First-principles data

orthorhombic Ag2GeSSe2 [Cmc2_1] by r2SCAN+rVV10 shifted to the HSE06 gap → refractive index along the a axis at 589 nm 3.55, RI at 589 nm (along b) 2.97, refractive index n_c at 589 nm 3.35
ZnAu2Br4 [I-42m] by r2SCAN+rVV10 shifted to the HSE06 gap → real part of the refractive index at 589 nm with the electric field perpendicular to c 2.34, refractive index n_c at 589 nm 2.35
Zr2ON2 [P1] by r2SCAN shifted to the HSE06 gap → n(589 nm) at 56° from the b axis 2.66, n(589 nm) at 37° from the b axis 2.69, 589 nm refractive index along an indicatrix axis inclined at 32° to a 2.71
tetragonal Cl12Cs4SbTl [I4_1/amd] by r2SCAN+rVV10 shifted to the HSE06 gap → real part of the refractive index at 589 nm with the electric field perpendicular to c 1.93, refractive index n_c at 589 nm 1.92
trigonal Cl6KNaTh [P-31c] by r2SCAN+rVV10 shifted to the HSE06 gap → real part of the refractive index at 589 nm with the electric field perpendicular to c 1.65, refractive index n_c at 589 nm 1.63
monoclinic LaMnNbO6Sr [Pc] by r2SCAN+U shifted to the HSE06 gap → refractive index at 589 nm at 12° to the c axis 2.18, n(589 nm) at 3° from the b axis 2.19, 589 nm refractive index along an indicatrix axis inclined at 23° to a 2.20
orthorhombic Ca5Po4Se [Immm] by r2SCAN shifted to the HSE06 gap + spin-orbit coupling → refractive index along the a axis at 589 nm 2.92, RI at 589 nm (along b) 2.90, refractive index n_c at 589 nm 2.93
orthorhombic Ca2O4V [Pbam] by r2SCAN+U shifted to the HSE06 gap → refractive index along the a axis at 589 nm 2.03, RI at 589 nm (along b) 2.14, refractive index n_c at 589 nm 2.11
orthorhombic Ag2Cr2MgO8 [Amm2] by r2SCAN shifted to the HSE06 gap → refractive index along the a axis at 589 nm 2.39, RI at 589 nm (along b) 2.67, refractive index n_c at 589 nm 2.62
triclinic CoO24P6V3 [P1] by r2SCAN+U shifted to the HSE06 gap → refractive index at 589 nm at 44° to the c axis 2.46, n(589 nm) at 39° from the b axis 2.50, 589 nm refractive index along an indicatrix axis inclined at 17° to a 2.54
Na2Zn2(C2O4)3·2H2O [P21/c] by r2SCAN+rVV10 shifted to the HSE06 gap → refractive index at 589 nm at 9° to the c axis 1.51, RI at 589 nm (along b) 1.63, refractive index nearly perpendicular to (100) at a wavelength of 589 nm 1.65
triclinic O5SiVZn [P-1] by r2SCAN+U shifted to the HSE06 gap → n(589 nm) at 11° from the b axis 1.94, 589 nm refractive index along an indicatrix axis inclined at 45° to a 2.12, refractive index at 589 nm at 20° to the c axis 2.28
monoclinic C18H17NO4 [P2_1] by r2SCAN+rVV10 shifted to the HSE06 gap → refractive index at 589 nm at 42° to the c axis 1.76, 589 nm refractive index along an indicatrix axis inclined at 44° to a 1.87, RI at 589 nm (along b) 2.02
Cs3KOBr2 [Immm] by r2SCAN+rVV10 shifted to the HSE06 gap → refractive index along the a axis at 589 nm 1.66, RI at 589 nm (along b) 1.69, refractive index n_c at 589 nm 1.77
monoclinic InORb [C2/m] by r2SCAN+rVV10 shifted to the HSE06 gap → 589 nm refractive index along an indicatrix axis inclined at 37° to a 2.53, refractive index at 589 nm at 21° to the c axis 2.79, RI at 589 nm (along b) 3.08
Engel's salt (KMgH9C2O10) by r2SCAN shifted to the HSE06 gap → n(589 nm) at 56° from the b axis 1.44, 589 nm refractive index along an indicatrix axis inclined at 34° to a 1.55, n(589 nm) at 41° from the b axis 1.58
monoclinic AmBa2O6Pt [C2/m] by r2SCAN shifted to the HSE06 gap → refractive index at 589 nm at 33° to the c axis 2.64, 589 nm refractive index along an indicatrix axis inclined at 13° to a 2.79, RI at 589 nm (along b) 2.80
monoclinic GdPS3Se [P2_1/m] by r2SCAN+rVV10 shifted to the HSE06 gap → refractive index at 589 nm at 8° to the c axis 2.46, RI at 589 nm (along b) 2.55, refractive index nearly perpendicular to (100) at a wavelength of 589 nm 2.63
GeIrTe [P21/c] by r2SCAN shifted to the HSE06 gap → refractive index at 589 nm at 31° to the c axis 4.70, 589 nm refractive index along an indicatrix axis inclined at 56° to a 4.81, RI at 589 nm (along b) 5.41
monoclinic strontium carbonate [P2_1/m] by r2SCAN shifted to the HSE06 gap → refractive index at 589 nm at 21° to the c axis 1.51, n(589 nm) at 8° from the b axis 1.69, 589 nm refractive index along an indicatrix axis inclined at 40° to a 1.70
Rb2LiAlBi2 [Ibam] by r2SCAN shifted to the HSE06 gap + spin-orbit coupling → refractive index along the a axis at 589 nm 3.36, RI at 589 nm (along b) 3.41, refractive index n_c at 589 nm 3.78
orthorhombic LaScTe3 [Pnma] by r2SCAN+rVV10 shifted to the HSE06 gap → refractive index along the a axis at 589 nm 4.13, RI at 589 nm (along b) 4.11, refractive index n_c at 589 nm 3.91
triclinic C24H18N6O2 [P-1] by r2SCAN+rVV10 shifted to the HSE06 gap → refractive index at 589 nm at 41° to the c axis 1.63, 589 nm refractive index along an indicatrix axis inclined at 9° to a 2.01, n(589 nm) at 34° from the b axis 2.72
rhombohedral BiSb3Te6 [R3m] by r2SCAN shifted to the HSE06 gap + spin-orbit coupling → real part of the refractive index at 589 nm with the electric field perpendicular to c 4.29, refractive index n_c at 589 nm 5.93